{"formula": "triclinic Hg₂(H₄TeO₆)(H₆TeO₆)·2H₂O(10-1) surface", "sg": "No. 2", "case": "terminated by a half-occupied layer of H, with H, HO, O, HO₂ (out of HO₃), Hg and Te beneath, from the bulk band edges", "xc": "r2SCAN+rVV10", "CBM depth below vacuum [eV]": 3.20}
{"formula": "monoclinic ZnGeAsP(010) surface", "sg": "No. 9", "case": "ZnGeAsP-terminated, with ZnGeAsP beneath, from the bulk band edges", "xc": "hybrid DFT (HSE06)", "CBM depth below vacuum [eV]": 3.82}
{"formula": "orthorhombic Bi₂O₂S(010) surface", "sg": "No. 58", "case": "terminated by a half-occupied layer of S, with Bi beneath, from the bulk band edges", "xc": "DFT (r2SCAN)", "CBM depth below vacuum [eV]": 4.45}
{"formula": "LaCu7O12", "sg": "Im-3", "case": "(110) surface, ending in 2 O over Cu4O2, from the bulk band edges", "xc": "DFT (r2SCAN)", "CBM depth below vacuum [eV]": 6.58}
{"formula": "trigonal BaRu₂O₆(0001) surface", "sg": "No. 162", "case": "terminated by a half-occupied layer of Ba, with 3 O beneath, from the bulk band edges", "xc": "hybrid DFT (HSE06)", "CBM depth below vacuum [eV]": 1.84}
{"formula": "monoclinic NaMnZr₂F₁₁(100) surface", "sg": "No. 12", "case": "terminated by a half-occupied layer of F, with F beneath, from the bulk band edges", "xc": "hybrid DFT (HSE06)", "CBM depth below vacuum [eV]": 3.02}
{"formula": "Sr2PrCu2GaO7", "sg": "Ima2", "case": "(310) surface, ending in Ga over O, from the bulk band edges", "xc": "DFT (r2SCAN)", "remark": "4f levels left out", "CBM depth below vacuum [eV]": 3.82}
{"formula": "Cu3VSe4", "sg": "P-43m", "case": "(111) surface, ending in V over 3 Se, from the bulk band edges", "xc": "hybrid DFT (HSE06)", "CBM depth below vacuum [eV]": 2.74}